Simulation summary

* orthorhombic YScGaN3 (space group No. 44): PBE (remark: doubtful: it includes the strain energy of another functional's geometry) formation energy per atom -1.1 eV per atom
* tetragonal SrFeNSe2 (space group No. 123): PBE formation energy per atom -0.4 eV per atom
* tetragonal ZrNbC2 (space group No. 123): PET-OMAD-S (machine-learned potential) formation energy per atom -0.8 eV per atom
* tetragonal TiRuNiAl (space group No. 99): PBE (remark: doubtful: it includes the strain energy of another functional's geometry) formation energy per atom -0.6 eV per atom
* α-HAlO2: PBE formation energy per atom -2.3 eV per atom; vs observed: formation enthalpy -2004.1 kJ/mol for Al2O2(OH)2 (diaspore, 298 K)
* AlB3N3Sb (space group Pmm2): PET-MAD-S 1.6 (machine-learned potential) (remark: doubtful: it includes the strain energy of another functional's geometry) formation energy per atom -0.2 eV per atom
* orthorhombic PtNiGeSi (space group No. 26): PBE (remark: doubtful: it includes the strain energy of another functional's geometry) formation energy per atom -0.4 eV per atom
* Ag6SbBi (space group P-6m2): r2SCAN (remark: doubtful: it includes the strain energy of another functional's geometry) formation energy per atom 0.2 eV per atom
* monoclinic GePb6C (space group No. 6): PW91 (remark: doubtful: it includes the strain energy of another functional's geometry) formation energy per atom 0.4 eV per atom
* trigonal GST: MACE-MPA-0 (machine-learned potential) (remark: doubtful: it includes the strain energy of another functional's geometry) formation energy per atom -0.1 eV per atom; vs observed: formation enthalpy -96.16 kJ/mol, or -0.1107 eV/atom (layered tetradymite-like, 298 K, silver-saturated, extrapolated from 455-505 K, EMF of galvanic cells)
* BAl3P2As2 (space group Pmm2): PBEsol formation energy per atom -0.3 eV per atom
* orthorhombic ZrTa3Si4 (space group No. 47): PET-OMat-S (machine-learned potential) formation energy per atom -0.3 eV per atom
* monoclinic ordered AlP0.875As0.125 (space group No. 8): PBE formation energy per atom -0.6 eV per atom
* trigonal GaAl2P2As (space group No. 156): LDA formation energy per atom -0.5 eV per atom
* rhombohedral ZnSnCl6 (space group No. 148): PBE formation energy per atom -0.9 eV per atom
* rhombohedral LiTaS3 (space group No. 161): PBEsol+SOC (remark: doubtful: it includes the strain energy of another functional's geometry) formation energy per atom -1.0 eV per atom
* monoclinic GaScO3 (space group No. 12): SevenNet-0+D3(BJ) (machine-learned potential) formation energy per atom -2.8 eV per atom
* trigonal InBN2 (space group No. 156): PBEsol formation energy per atom 0.0 eV per atom
* trigonal ordered Hg0.5Zn0.5O (space group No. 156): optB86b-vdW (remark: doubtful: it includes the strain energy of another functional's geometry) formation energy per atom -0.9 eV per atom
* trigonal Mo2Co2NiSi4 (space group No. 156): MS2 (remark: doubtful: it includes the strain energy of another functional's geometry) formation energy per atom 0.0 eV per atom
* Sr2ScTaO6 (space group C2/c): SCAN (remark: doubtful: it includes the strain energy of another functional's geometry) formation energy per atom -3.6 eV per atom
* LiHTe (space group Pmc21): PBE+D3(BJ) formation energy per atom -0.4 eV per atom
* trigonal La2YLuO6 (space group No. 156): PBE formation energy per atom -3.5 eV per atom
* MnZrO3 (space group R-3): PBE formation energy per atom -2.6 eV per atom
* TaSi4C5 (space group R3m): PET-OMat-S (machine-learned potential) formation energy per atom -0.1 eV per atom
* In2GaAlSb4 (space group P-4m2): PBE formation energy per atom -0.1 eV per atom
* Bi6SSe4Te4, sheet: PET-OMat-S+D3(BJ) (machine-learned potential) formation energy per atom -0.3 eV per atom
* tetragonal BaCdPF (space group No. 129): r2SCAN (remark: doubtful: it includes the strain energy of another functional's geometry) formation energy per atom -2.0 eV per atom
* trigonal HfTaMoC3 (space group No. 164), P-3m1 order with 33% unlike pairs: r2SCAN formation energy per atom -0.6 eV per atom
* orthorhombic Ti3W3Zn4 (space group No. 38): PBE formation energy per atom 0.2 eV per atom
* wurtzite SiGe (space group P63mc): RPBE (remark: doubtful: it includes the strain energy of another functional's geometry) formation energy per atom 0.1 eV per atom
* monoclinic ordered InP0.4As0.6 (space group No. 8): r²SCAN+D3(BJ) (remark: doubtful: it includes the strain energy of another functional's geometry) formation energy per atom -0.4 eV per atom